Calculated properties

Si4GeSn3 (space group Cmm2), +1.6% biaxial strain in the (001) plane, other dimensions held; PET-OMAD-S (machine-learned potential); total energy per atom referenced to zero strain: 5.386 meV atom⁻¹; mean biaxial stress (tension positive): 2.055 GPa